DFT-r2SCAN run on monoclinic CaMgHf₂N₄ (P2/c) finished: binding energy of a hydrogen-like donor = 0.6 meV, orbital radius of a hydrogen-like donor = 129.7 Å, static permittivity that screens a point charge = 99.3
r2SCAN+rVV10 run on orthorhombic NaGaAlAsTe₂ (Pmm2) finished: binding energy of a hydrogen-like donor = 20.4 meV, orbital radius of a hydrogen-like donor = 23.7 Å, static permittivity that screens a point charge = 14.8
r2SCAN+D4 run on monoclinic LaSb₃S₆ (Pc) finished: binding energy of a hydrogen-like donor = 4.8 meV, orbital radius of a hydrogen-like donor = 31.9 Å, binding energy of a hydrogen-like acceptor = 9.9 meV, orbital radius of a hydrogen-like acceptor = 15.2 Å, static permittivity that screens a point charge = 50.3
DFT-r2SCAN run on orthorhombic GaSi₃C₃N (Amm2) finished: binding energy of a hydrogen-like donor = 44.9 meV, orbital radius of a hydrogen-like donor = 15.9 Å, static permittivity that screens a point charge = 10.0
DFT-r2SCAN run on orthorhombic Mg₂TaN₃ (Cmcm) finished: binding energy of a hydrogen-like donor = 45.9 meV, orbital radius of a hydrogen-like donor = 7.4 Å, static permittivity that screens a point charge = 22.7
DFT-r2SCAN run on cubic ZnIn₂Se₄ (Fd3̄m) finished: binding energy of a hydrogen-like donor = 4.6 meV, orbital radius of a hydrogen-like donor = 104.2 Å, static permittivity that screens a point charge = 15.1
r2SCAN+rVV10 run on MgCd4Te5 (I-4m2) finished: binding energy of a hydrogen-like donor = 17.9 meV, orbital radius of a hydrogen-like donor = 41.6 Å, static permittivity that screens a point charge = 9.7
r2SCAN+rVV10 run on In2TeSe4 (I4/m) finished: binding energy of a hydrogen-like donor = 11.1 meV, orbital radius of a hydrogen-like donor = 36.9 Å, static permittivity that screens a point charge = 17.6
r2SCAN+rVV10 run on orthorhombic Hg₂CdS₃ (Cmc2₁) finished: binding energy of a hydrogen-like donor = 3.4 meV, orbital radius of a hydrogen-like donor = 136.6 Å, static permittivity that screens a point charge = 15.3
r2SCAN+rVV10 run on orthorhombic RbCdCl₃ (Pnma) finished: binding energy of a hydrogen-like donor = 108.29 meV, orbital radius of a hydrogen-like donor = 8.6 Å, static permittivity that screens a point charge = 8.6
DFT-r2SCAN run on monoclinic LiLu₂CuSe₄ (P2₁/c) finished: binding energy of a hydrogen-like donor = 98.6 meV, orbital radius of a hydrogen-like donor = 5.1 Å, binding energy of a hydrogen-like acceptor = 58.5 meV, orbital radius of a hydrogen-like acceptor = 8.7 Å, static permittivity that screens a point charge = 14.2
DFT-r2SCAN run on KHg4InGa4Se6S6 (P1) finished: binding energy of a hydrogen-like donor = 13.62 meV, orbital radius of a hydrogen-like donor = 35.9 Å, static permittivity that screens a point charge = 14.7
DFT-r2SCAN run on Tb2CdS4 (Pnma) finished: binding energy of a hydrogen-like donor = 61.7 meV, orbital radius of a hydrogen-like donor = 8.2 Å, static permittivity that screens a point charge = 14.2
DFT-PBEsol run on CdSnF4 (C2/c) finished: binding energy of a hydrogen-like donor = 30.7 meV, orbital radius of a hydrogen-like donor = 11.1 Å, static permittivity that screens a point charge = 22.0
r2SCAN+rVV10 run on hexagonal LiSr₂Zn₂As₃ (P6₃/mmc) finished: binding energy of a hydrogen-like donor = 10.7 meV, orbital radius of a hydrogen-like donor = 33.4 Å, static permittivity that screens a point charge = 17.9
DFT-r2SCAN run on orthorhombic La₂LuGa₄AlO₁₂ (Ibca) finished: binding energy of a hydrogen-like donor = 31.8 meV, orbital radius of a hydrogen-like donor = 15.4 Å, static permittivity that screens a point charge = 14.6
r2SCAN+rVV10 run on Zn2InSbTe2 (Imm2) finished: binding energy of a hydrogen-like donor = 7.2 meV, orbital radius of a hydrogen-like donor = 81.0 Å, static permittivity that screens a point charge = 12.4
DFT-r2SCAN run on LiIn5Se8 (R-3m) finished: binding energy of a hydrogen-like donor = 3.6 meV, orbital radius of a hydrogen-like donor = 118.0 Å, static permittivity that screens a point charge = 16.8
DFT-r2SCAN run on monoclinic ordered In₀.₅Ga₁.₅GeS (Pc) finished: binding energy of a hydrogen-like donor = 4.6 meV, orbital radius of a hydrogen-like donor = 101.2 Å, static permittivity that screens a point charge = 15.3
r2SCAN+rVV10 run on rhombohedral NaBiSe₂ (R3̄m) finished: binding energy of a hydrogen-like donor = 3.7 meV, orbital radius of a hydrogen-like donor = 57.0 Å, static permittivity that screens a point charge = 35.6
DFT-r2SCAN run on rhombohedral LaInSe₂ (R3̄m) finished: binding energy of a hydrogen-like donor = 31.5 meV, orbital radius of a hydrogen-like donor = 7.9 Å, static permittivity that screens a point charge = 29.9
DFT (LDA) run on hexagonal InGaO₃ finished: binding energy of a hydrogen-like donor = 23.5 meV, orbital radius of a hydrogen-like donor = 25.7 Å, static permittivity that screens a point charge = 11.9
DFT-r2SCAN run on Li2ZnGeO4 (Pc) finished: binding energy of a hydrogen-like donor = 173.11 meV, orbital radius of a hydrogen-like donor = 6.4 Å, static permittivity that screens a point charge = 6.6
r2SCAN+rVV10 run on orthorhombic Cd₃TeSe₂ (Fdd2) finished: binding energy of a hydrogen-like donor = 12.3 meV, orbital radius of a hydrogen-like donor = 57.3 Å, static permittivity that screens a point charge = 10.2
DFT-r2SCAN run on orthorhombic CdSiAs₂ (Pna2₁) finished: binding energy of a hydrogen-like donor = 6.5 meV, orbital radius of a hydrogen-like donor = 82.8 Å, static permittivity that screens a point charge = 13.4
DFT-r2SCAN run on monoclinic LuWN₃ (P2₁/m) finished: binding energy of a hydrogen-like donor = 54.6 meV, orbital radius of a hydrogen-like donor = 7.9 Å, static permittivity that screens a point charge = 16.6
DFT-r2SCAN run on cubic Dy₃Sc₂Ga₃O₁₂ (Ia3̄d) finished: binding energy of a hydrogen-like donor = 35.42 meV, orbital radius of a hydrogen-like donor = 13.6 Å, static permittivity that screens a point charge = 14.9
r2SCAN+rVV10 run on tetragonal SrTeSe₂ (P4̄2₁m) finished: binding energy of a hydrogen-like donor = 20.1 meV, orbital radius of a hydrogen-like donor = 14.7 Å, static permittivity that screens a point charge = 24.1
r2SCAN+rVV10 run on trigonal CaMg₂Se₃ (P3̄m1) finished: binding energy of a hydrogen-like donor = 39.9 meV, orbital radius of a hydrogen-like donor = 12.1 Å, static permittivity that screens a point charge = 14.6
DFT-r2SCAN run on Bi2O3 (P42/n) finished: binding energy of a hydrogen-like donor = 3.7 meV, orbital radius of a hydrogen-like donor = 49.6 Å, static permittivity that screens a point charge = 39.4
DFT-r2SCAN run on hexagonal MgAl₂C₂ (P6₃mc) finished: binding energy of a hydrogen-like donor = 23.5 meV, orbital radius of a hydrogen-like donor = 21.3 Å, static permittivity that screens a point charge = 14.4
DFT-r2SCAN run on cubic RaSnO₃ (Pm3̄m) finished: binding energy of a hydrogen-like donor = 8.7 meV, orbital radius of a hydrogen-like donor = 48.9 Å, static permittivity that screens a point charge = 17.0